Calculated properties

| compound | case | method | remark | one-third of the trace of the ¹⁷O hyperfine tensor [MHz] | ¹⁷O hyperfine tensor eigenvalue closest to zero [MHz] | ¹⁷O hyperfine coupling A$_{yy}$ (intermediate-magnitude principal value) [MHz] | largest-magnitude ¹⁷O A-tensor principal component [MHz] |
|---|---|---|---|---|---|---|---|
| amorphous InGaZnO$_{4}$ generated with a cooling rate of 270 K/ps | O atom (neighbours Zn at 1.92 Å (which has 3 O), Zn at 1.93 Å (4 O), Zn at 1.94 Å (5 O), Zn at 2.19 Å (5 O); 3.39 Å from the defect) at an O vacancy (charge +1; the missing O was bonded to 1 In, 1 Ga and 2 Zn; nearest metals Ga at 1.6 Å, Zn at 2.1 Å, In at 2.3 Å, Zn at 2.7 Å and Ga at 3.4 Å) | r²SCAN | not checked against measurements; a learned potential made the glass; the structure isn't a minimum in HSE06; this form is never the stable one in HSE06 | -26.8 | -16.9 | -17.0 | -46.7 |